First-principles data

| crystal | space group | functional | result |
|---|---|---|---|
| CaMg2P2O8 | P-3, #147 | r²SCAN | average Bader charge of Ca 1.69 e; average Bader charge of Mg 1.77 e; average Bader charge of P 3.89 e; average Bader charge of O -1.62 e |
| GaFeMgO4 | Imma, #74 | r²SCAN+U | average Bader charge of Mg 1.75 e; average Bader charge of Fe 1.93 e; average Bader charge of Ga 1.99 e; average Bader charge of O -1.42 e |
| Sr4SiAt4 | C2/m, #12 | r²SCAN+rVV10 | average Bader charge of Sr 1.42 e; average Bader charge of Si -2.42 e; average Bader charge of At -0.81 e |
| BaCuSeF | P4/nmm | r²SCAN | average Bader charge of Ba 1.57 e; average Bader charge of Cu 0.35 e; average Bader charge of Se -1.06 e; average Bader charge of F -0.85 e |
| Sc3Ga2Al | Cmmm | r²SCAN | average Bader charge of Sc 1.34 e; average Bader charge of Ga -1.44 e; average Bader charge of Al -1.13 e |
| Fe2Y3 | P4/mbm, #127 | r²SCAN | average Bader charge of Y 1.15 e; average Bader charge of Fe -1.73 e |
| ReK4O4 | C2/m, #12 | r²SCAN | average Bader charge of K 0.82 e; average Bader charge of Re 1.75 e; average Bader charge of O -1.26 e |
| CuPd8Ge2 | Immm, #71 | r²SCAN | average Bader charge of Pd -0.16 e; average Bader charge of Cu 0.27 e; average Bader charge of Ge 0.53 e |
| ZnMg4Sr | Pmma, #51 | r²SCAN | average Bader charge of Sr 1.24 e; average Bader charge of Mg 0.60 e; average Bader charge of Zn -3.65 e |
| Bi3La8Sb3 | C2, #5 | r²SCAN+rVV10 | average Bader charge of La 1.30 e; average Bader charge of Bi -1.67 e; average Bader charge of Sb -1.79 e |
| orthoferrite samarium ferrite | - | r²SCAN+U | average Bader charge of Sm 2.20 e; average Bader charge of Fe 1.89 e; average Bader charge of O -1.36 e |
| AuBiCaSe3 | P2_1/m, #11 | r²SCAN+rVV10 | average Bader charge of Ca 1.50 e; average Bader charge of Bi 1.12 e; average Bader charge of Au -0.08 e; average Bader charge of Se -0.85 e |
| Sn2Sc | I4_1/amd, #141 | r²SCAN | average Bader charge of Sc 1.43 e; average Bader charge of Sn -0.72 e |
| LaYO2(O2) | Cm | r²SCAN | average Bader charge of La 2.13 e; average Bader charge of Y 2.24 e; average Bader charge of O -1.09 e |
| CuGa8 | I4/mmm | r²SCAN | average Bader charge of Cu -0.10 e; average Bader charge of Ga 0.01 e |
| Y8Au3Te4Se | R-3m | r²SCAN+rVV10 | average Bader charge of Y 1.74 e; average Bader charge of Au -2.17 e; average Bader charge of Te -1.46 e; average Bader charge of Se -1.59 e |